First-principles data

When a neutral iodine vacancy defect (site 1 of 2) in NbOBrI₂ (C2, #5) (30-atom cell, chemical potentials of the pure elements) is calculated with optPBE-vdW (remark: doubtful: it includes the strain energy of another functional's geometry), the formation energy is 1.72 eV.
When the (100) surface of NbRh (Pmma) (20.4 Å film) is calculated with SG4, the theoretical band gap is 0.00 eV. When bulk NbRh (phase not stated) is measured, the band gap is 0 eV (a metal, no gap).
We ran DFT (LDA) on lead at the antimony position in Sc₆SbS₄ (P2₁/m, #11) (1/4 substitution) (remark: doubtful: it includes the strain energy of another functional's geometry) and found that its substitution energy is 0.92 eV.
When CdZnGeSe₄ (I-4, #82) is calculated with DFT-r2SCAN, the lattice constant a is 5.535 Å and the lattice constant c is 11.76 Å.
When the (010) surface of LiMnF4 (P21/c) (9.3 Å film) is calculated with DFT-r2SCAN, the theoretical band gap is 1.50 eV.
We ran DFT-HSE06 on a slab cut parallel to the (010) plane of Fe₂Zr₃Si₄ (ca. 8 Å thick, in the ordered crystal's own setting, outermost Fe sites occupied by Co) and found that its magnetic moment is 0.39 μB/atom.
When P substituting for O in KO2Cl (Cmcm) (12.5% P) is calculated with GW (G0W0 from r²SCAN), the theoretical widest gap near the Fermi level is 3.088 eV and the theoretical gap between filled and empty levels is 3.088 eV.
We ran DFT-PBEsol on Au₅Ag₆Zn (Immm, #71) (remark: without LO-TO splitting) and found that its highest zone-center phonon is 165 cm-1.
When neutral interstitial carbon in Mg₆Ir (Cmcm, #63) (cell size N_atoms = 42) is calculated with DFT-r2SCAN, the density of states within about 0.4 eV of the Fermi level is 0.400 states/eV per atom.
We ran DFT-r2SCAN on LaY₃O₆ (R3, #146) and found that its lattice constant a is 5.894 Å and its lattice constant c is 15.16 Å.
When the (001) surface of Ag8Al (I4/mmm) (6.1 Å film) is calculated with DFT-HSE06 (remark: doubtful: it includes the strain energy of another functional's geometry), the surface energy is 0.90 J/m2.
When a 2D sheet of Mo₂Se₃Te (Pm, #6) (2L) is calculated with DFT (LDA), the density of states within about 0.2 eV of the Fermi level is 0.230 states/eV per atom.